Within ωB97M-V/SMD//B3LYP-D4 with 12 explicit outer waters, the aqueous equilibrium [Zn(H2O)6]²⁺ + F⁻ ⇌ [ZnF(H2O)5]⁺ + H2O (remark: this method missed its lab check; the method's mean absolute error on like measurements is 1.8 log units) is found to have a log10 of the binding constant at 25 °C of 2.6 and a standard Gibbs energy of reaction at 25 °C of -14.9 kJ/mol.
Within r2SCAN-D4/SMD//B3LYP-D4 with 12 explicit outer waters, H2O/Cl⁻ ligand exchange in water ([InCl5(H2O)]²⁻ → [InCl6]³⁻) (remark: the same calculation in ωB97M-V/SMD missed its lab check; the method's mean absolute error on like measurements is 1.9 log units) is found to have a log10 of the binding constant at 25 °C of -5.6.
the aqueous equilibrium [Sn(H2O)5]²⁺ + C2H4O7P2⁴⁻ ⇌ [Sn(C2H4O7P2)(H2O)2]²⁻ + 3 H2O (ligand, in any protonation state: 1-hydroxyethane-1,1-diphosphonate) was studied in ωB97M-V/C-PCM//B3LYP-D4 with no outer waters (remark: the same calculation in ωB97M-V/SMD missed its lab check), where its log10 of the binding constant at 25 °C equals 61.2.
Within PBE0-D3(BJ)/SMD//B3LYP-D4 with no outer waters, the complexation equilibrium [Zn(C2O4)(H2O)4](aq) + C2O4²⁻(aq) ⇌ [Zn(C2O4)2(H2O)]²⁻(aq) + 3 H2O (ligand, in any protonation state: oxalate) (remark: the same calculation in ωB97M-V/SMD missed its lab check; the method's mean absolute error on like measurements is 8.8 log units) is found to have a log10 of the binding constant at 25 °C of 12.1.
[Ni(H2O)6]²⁺ + C2H2O2S²⁻ = [Ni(C2H2O2S)(H2O)4] + 2 H2O (aqueous) (ligand, in any protonation state: thioglycolate) was studied in PBE0-D3(BJ)/SMD//B3LYP-D4 with no outer waters (remark: the same calculation in ωB97M-V/SMD missed its lab check; the method's mean absolute error on like measurements is 8.8 log units), where its log10 of the binding constant at 25 °C equals 24.4.
Within r2SCAN-D4/SMD//B3LYP-D4 with no outer waters, the reaction [In(H2O)6]³⁺ + C3H2O4²⁻ ⇌ [In(C3H2O4)(H2O)4]⁺ + 2 H2O in aqueous solution (ligand, in any protonation state: malonate) (remark: the same calculation in ωB97M-V/SMD missed its lab check; the method's mean absolute error on like measurements is 8.8 log units) is found to have a log10 of the binding constant at 25 °C of 21.1.
Within r2SCAN-D4/SMD//B3LYP-D4 with no outer waters, the ligand exchange [Au(H2O)2]⁺ + C3H4N2 → [Au(C3H4N2)(H2O)]⁺ + H2O in water (ligand, in any protonation state: imidazole) (remark: the same calculation in ωB97M-V/SMD missed its lab check; the method's mean absolute error on like measurements is 8.8 log units) is found to have a log10 of the binding constant at 25 °C of 14.8.
the aqueous equilibrium [Fe(CN)3(H2O)3]⁻ + CN⁻ ⇌ [Fe(CN)4(H2O)2]²⁻ + H2O (ligand, in any protonation state: cyanide) was studied in ωB97M-V/SMD//B3LYP-D4 with no outer waters (remark: this method missed its lab check; the method's mean absolute error on like measurements is 8.1 log units; a species may have a lower form), where its log10 of the binding constant at 25 °C equals 6.4 and its standard Gibbs energy of reaction at 25 °C equals -36.4 kJ/mol.